[transition-state theory on HSE06-D3(BJ)//r2SCAN+rVV10 with a ωB97M-V cluster correction] α-cristobalite SiO2(101) with 4.9 single silanols per nm², reaction O-GaEt2* + H2 → O-GaHEt* + C2H6 (co-reactant's ligand exchange; following O-H* + GaEt3 → O-GaEt2* + C2H6; the grafted Ga is bonded to one O and one OH of the surface), 1.63 nm² cell (remark: r2SCAN+rVV10 missed its lab check on barriers): log10 of the pseudo-first-order rate constant (s⁻¹) for reaction of a free site with the gas at 1 Torr and 100 °C = -22.0, log10 of the pseudo-first-order rate constant (s⁻¹) for reaction of a free site with the gas at 1 Torr and 200 °C = -16.4, log10 of the pseudo-first-order rate constant (s⁻¹) for reaction of a free site with the gas at 1 Torr and 300 °C = -12.8, log10 of the pseudo-first-order rate constant (s⁻¹) for reaction of a free site with the gas at 1 Torr and 400 °C = -10.2
[transition-state theory on ωB97M-V//r2SCAN+rVV10] fluorinated α-phase Al2O3(0001) with 10.2 F per square nanometre, ligand transfer F* + GeCl4 → Cl* + GeFCl3, which hands Cl to a top Al atom (originally bonded to 2 O and 2 F), 1.37 nm² cell (remark: r2SCAN+rVV10 missed its lab check on barriers; the products lie above the transition state; the starting site has a lower form): log10 of the rate of passing over the activation barrier in s⁻¹ per available site, gas reactant at 1 Torr, 150 °C = -0.2, log10 of the rate of passing over the activation barrier in s⁻¹ per available site, gas reactant at 1 Torr, 250 °C = 0.0, log10 of the rate of passing over the activation barrier in s⁻¹ per available site, gas reactant at 1 Torr, 350 °C = 0.2, common logarithm of the elementary-step rate constant in s⁻¹ at 150 °C, referenced to the adsorbed state = 6.4, common logarithm of the elementary-step rate constant in s⁻¹ at 250 °C, referenced to the adsorbed state = 7.5, common logarithm of the elementary-step rate constant in s⁻¹ at 350 °C, referenced to the adsorbed state = 8.2
[transition-state theory on HSE06-D3(BJ)//r2SCAN+rVV10 with a ωB97M-V cluster correction] H-covered Si(001)-2×1 with rebonded SB steps, reaction SiH3(g) + H* → SiH4(g) (abstraction by a radical) at a surface Si atom that is rebonded to a step, 4.73 nm² cell (remark: r2SCAN+rVV10 missed its lab check on barriers; a barrierless path may exist): log10 of the gas-surface reaction rate in s⁻¹ per free site at a reactant gas pressure of 1 Torr and 400 °C = 4.5, log10 of the gas-surface reaction rate in s⁻¹ per free site at a reactant gas pressure of 1 Torr and 600 °C = 4.6, log10 of the gas-surface reaction rate in s⁻¹ per free site at a reactant gas pressure of 1 Torr and 800 °C = 4.6, log10 of the gas-surface reaction rate in s⁻¹ per free site at a reactant gas pressure of 1 Torr and 1000 °C = 4.7
[transition-state theory on r2SCAN+rVV10] bare GaP(110), etch step CF3I(g) → CF2 (on 1 Ga) + F (on 1 Ga) + I (on 1 P) (CF3I breaking its C-I bond), 1.25 nm² cell (remark: not checked against measurements): log10 of the rate of passing over the activation barrier in s⁻¹ per available site, gas reactant at 1 Torr, 25 °C = -10.1, log10 of the rate of passing over the activation barrier in s⁻¹ per available site, gas reactant at 1 Torr, 250 °C = -5.0, log10 of the rate of passing over the activation barrier in s⁻¹ per available site, gas reactant at 1 Torr, 600 °C = -2.0, common logarithm of the elementary-step rate constant in s⁻¹ at 25 °C, referenced to the adsorbed state = -8.7, common logarithm of the elementary-step rate constant in s⁻¹ at 250 °C, referenced to the adsorbed state = 0.5, common logarithm of the elementary-step rate constant in s⁻¹ at 600 °C, referenced to the adsorbed state = 5.5
[transition-state theory on rev-vdW-DF2//r2SCAN+rVV10] germanium (100)-(2×1) surface whose dimers each carry one SH and one H, with SH always on the same side of the row, etch step (*Ge)2(*GeH)Ge(SH) + HCl(g) → (*Ge)2(*GeH)GeCl + H2S(g) (HCl replacing SH), at the Ge that starts bonded to S at 2.27, Ge at 2.45, Ge at 2.46 and Ge at 2.51 Å, whose 2.27 Å bond breaks, 1.28 nm² cell (remark: r2SCAN+rVV10 missed its lab check on barriers): log₁₀[r(1 Torr, 25 °C)/s⁻¹] for reaction from the gas phase (r per free site) = -3.4, log₁₀[r(1 Torr, 250 °C)/s⁻¹] for reaction from the gas phase (r per free site) = -0.9, log₁₀[r(1 Torr, 600 °C)/s⁻¹] for reaction from the gas phase (r per free site) = 0.5, decadic logarithm of the barrier-crossing rate constant in s⁻¹ from the adsorbed state at 25 °C = 0.7, decadic logarithm of the barrier-crossing rate constant in s⁻¹ from the adsorbed state at 250 °C = 5.6, decadic logarithm of the barrier-crossing rate constant in s⁻¹ from the adsorbed state at 600 °C = 8.2
[transition-state theory on HSE06-D3(BJ)//r2SCAN+rVV10 with a ωB97M-V cluster correction] β-Si3N4(0001) surface with 6.0 Cl atoms and 6.0 NH groups per nm², etch step (*N)2(*NH)SiCl + H2O(g) → (*N)(*NH)SiCl(OH) + *NH (H2O breaking the Si-N back bond (to *N)), 1.50 nm² cell (remark: r2SCAN+rVV10 missed its lab check on barriers): log₁₀[r(1 Torr, 25 °C)/s⁻¹] for reaction from the gas phase (r per free site) = -37.0, log₁₀[r(1 Torr, 250 °C)/s⁻¹] for reaction from the gas phase (r per free site) = -20.4, log₁₀[r(1 Torr, 600 °C)/s⁻¹] for reaction from the gas phase (r per free site) = -11.4, decadic logarithm of the barrier-crossing rate constant in s⁻¹ from the adsorbed state at 25 °C = -30.9
[transition-state theory on RPBE//r2SCAN+rVV10] bare (10-10)-oriented wurtzite ZnO surface, etch step CH2F2(g) → CH2F (on 1 O and 1 Zn) + F (on 1 Zn), with the surface's Zn-O formed, and Zn-O parted (CH2F2 breaking its C-F bond), 1.34 nm² cell (remark: not checked against measurements): log₁₀[r(1 Torr, 25 °C)/s⁻¹] for reaction from the gas phase (r per free site) = -22.1, log₁₀[r(1 Torr, 250 °C)/s⁻¹] for reaction from the gas phase (r per free site) = -11.8, log₁₀[r(1 Torr, 600 °C)/s⁻¹] for reaction from the gas phase (r per free site) = -6.1
[transition-state theory on RPBE//r2SCAN+rVV10] bixbyite-structure In2O3(111) after fluorination, 10.1 F·nm⁻², etch step *InF3 + HF(g) → *InF3-F + H (on 1 O) (HF splitting its H-F bond), at a site with one In that starts bonded to O at 2.09, O at 2.17, O at 2.29, F at 2.11, F at 2.16 and F at 2.24 Å, 1.78 nm² cell (remark: not checked against measurements; a barrierless path may exist; a higher saddle may lie on the way; a lower path may exist; a surface atom is also pulled from its site; the surface has many forms, and lower ones may exist): log₁₀[r(1 Torr, 250 °C)/s⁻¹] for reaction from the gas phase (r per free site) = -3.0, log₁₀[r(1 Torr, 600 °C)/s⁻¹] for reaction from the gas phase (r per free site) = -0.7, decadic logarithm of the barrier-crossing rate constant in s⁻¹ from the adsorbed state at 25 °C = -3.0, decadic logarithm of the barrier-crossing rate constant in s⁻¹ from the adsorbed state at 250 °C = 4.0, decadic logarithm of the barrier-crossing rate constant in s⁻¹ from the adsorbed state at 600 °C = 7.7